Task: estimate the DFT-r2SCAN result for tetragonal LiGaPo2 (I-42d, No. 122).
Answer: mass per unit volume 6.20 g/cm³, energy above the convex hull of competing phases 5 meV atom⁻¹ and E_coh 2.71 eV atom⁻¹

Task: estimate the DFT-r2SCAN result for orthorhombic intermetallic Hf3Os (Immm, No. 71).
Answer: mass per unit volume 15.49 g/cm³, energy above the convex hull of competing phases 27 meV atom⁻¹, E_coh 7.20 eV atom⁻¹ and Fermi-level density of states 0.78 per eV per atom

Task: estimate the B3LYP result for orthorhombic Sn15SiO32 (Fmmm, No. 69).
Answer: mass per unit volume 6.66 g/cm³ and energy above the convex hull of competing phases 47 meV atom⁻¹

Q: What does r2SCAN+rVV10 give for monoclinic Cu2MgSiTeSe3 (Cm, No. 8)?
A: The mass per unit volume is 4.91 g/cm³, the energy above the convex hull of competing phases is 57 meV atom⁻¹ and the E_coh is 3.72 eV atom⁻¹.

Task: estimate the r2SCAN+rVV10 result for hexagonal titanium telluride TiTe (P63/mmc, No. 194).
Answer: mass per unit volume 6.42 g/cm³, energy above the convex hull of competing phases 51 meV atom⁻¹, E_coh 4.49 eV atom⁻¹ and Fermi-level density of states 0.41 per eV per atom

Task: estimate the r2SCAN+rVV10 result for alpha-P4S3I2.
Answer: mass per unit volume 3.02 g/cm³, energy above the convex hull of competing phases -9 meV atom⁻¹ and E_coh 3.08 eV atom⁻¹

Task: estimate the DFT-r2SCAN result for tetragonal intermetallic TiGa2 (I41/amd, No. 141).
Answer: mass per unit volume 6.74 g/cm³, energy above the convex hull of competing phases -25 meV atom⁻¹, E_coh 3.94 eV atom⁻¹ and Fermi-level density of states 0.31 per eV per atom

Task: estimate the DFT-r2SCAN result for La4Ge3 (I-43d).
Answer: mass per unit volume 6.19 g/cm³, energy above the convex hull of competing phases -49 meV atom⁻¹, E_coh 4.88 eV atom⁻¹ and Fermi-level density of states 0.03 per eV per atom

Task: estimate the r2SCAN+rVV10 result for tetragonal lithium lanthanum copper antimonide LiLa16Cu15Sb32 (I-42m, No. 121).
Answer: mass per unit volume 7.40 g/cm³, energy above the convex hull of competing phases 0 meV atom⁻¹, E_coh 4.31 eV atom⁻¹ and Fermi-level density of states 0.36 per eV per atom

Q: What does r2SCAN+U give for monoclinic Ca3ZnV4(PO4)8 (C2/m, No. 12)?
A: The mass per unit volume is 3.40 g/cm³ and the energy above the convex hull of competing phases is 17 meV atom⁻¹.

Q: What does DFT-r2SCAN give for cubic potassium calcium oxide KCa26O27 (Fm-3m, No. 225)?
A: The mass per unit volume is 3.34 g/cm³, the energy above the convex hull of competing phases is 30 meV atom⁻¹, the E_coh is 5.55 eV atom⁻¹ and the Fermi-level density of states is 0.25 per eV per atom.

Task: estimate the DFT-r2SCAN result for monoclinic scandium niobium chromium carbide Sc2NbCrC3 (C2/m, No. 12).
Answer: mass per unit volume 4.89 g/cm³, energy above the convex hull of competing phases 100 meV atom⁻¹, E_coh 6.34 eV atom⁻¹ and Fermi-level density of states 0.41 per eV per atom

Task: estimate the r2SCAN+rVV10 result for triclinic RhSb16Si16Te47 (P1, No. 1).
Answer: mass per unit volume 5.55 g/cm³, energy above the convex hull of competing phases 32 meV atom⁻¹, E_coh 3.19 eV atom⁻¹ and Fermi-level density of states 0.11 per eV per atom

Q: What does DFT-r2SCAN give for monoclinic cesium rhodium oxide Cs4RhO5 (P21/m, No. 11)?
A: The mass per unit volume is 5.07 g/cm³ and the E_coh is 3.43 eV atom⁻¹.

Task: estimate the rev-vdW-DF2 result for PtBi2 (P31m).
Answer: mass per unit volume 12.87 g/cm³, energy above the convex hull of competing phases 16 meV atom⁻¹ and Fermi-level density of states 0.33 per eV per atom
Measurements on PtBi2 (pyrite, Pa-3) find a density of 13.526 g/cm³ (298 K).

Q: What does r2SCAN+rVV10 give for Pd2Te (Pnma)?
A: The mass per unit volume is 10.06 g/cm³, the energy above the convex hull of competing phases is 27 meV atom⁻¹, the E_coh is 4.12 eV atom⁻¹ and the Fermi-level density of states is 0.48 per eV per atom.

Q: What does DFT-r2SCAN give for monoclinic Cu2CdSiSe2S2 (C2, No. 5)?
A: The mass per unit volume is 4.93 g/cm³, the energy above the convex hull of competing phases is 12 meV atom⁻¹ and the E_coh is 3.61 eV atom⁻¹.

Q: What does DFT-r2SCAN give for orthorhombic aluminum tantalum oxide AlTa2O6 (Cmmm, No. 65)?
A: The mass per unit volume is 8.35 g/cm³, the energy above the convex hull of competing phases is 41 meV atom⁻¹ and the E_coh is 7.12 eV atom⁻¹.

Q: What does DFT-r2SCAN give for tetragonal scandium copper gallium sulfide Sc8Cu4Ga32S (P4/mmm, No. 123) (no spin)?
A: The mass per unit volume is 6.34 g/cm³, the E_coh is 3.49 eV atom⁻¹ and the Fermi-level density of states is 0.339 per eV per atom.

Task: estimate the r2SCAN+U result for Ti15VO24 (P1).
Answer: mass per unit volume 4.44 g/cm³ and energy above the convex hull of competing phases 9 meV atom⁻¹

Task: estimate the DFT-r2SCAN result for tetragonal intermetallic Mo2Ni (I4/mmm, No. 139).
Answer: mass per unit volume 10.01 g/cm³, energy above the convex hull of competing phases 105 meV atom⁻¹, E_coh 5.22 eV atom⁻¹ and Fermi-level density of states 0.79 per eV per atom

Q: What does DFT-r2SCAN give for ZrGaAl2 (I4/mmm)?
A: The mass per unit volume is 5.12 g/cm³, the energy above the convex hull of competing phases is 18 meV atom⁻¹, the E_coh is 4.45 eV atom⁻¹ and the Fermi-level density of states is 0.29 per eV per atom.

Q: What does DFT-r2SCAN give for LiY(SeO4)2 (I-4)?
A: The mass per unit volume is 4.57 g/cm³, the energy above the convex hull of competing phases is 28 meV atom⁻¹ and the E_coh is 4.44 eV atom⁻¹.

Q: What does DFT-r2SCAN give for orthorhombic intermetallic Er2Rh2Al (Immm, No. 71)?
A: The mass per unit volume is 9.69 g/cm³, the energy above the convex hull of competing phases is 3 meV atom⁻¹ and the Fermi-level density of states is 0.47 per eV per atom.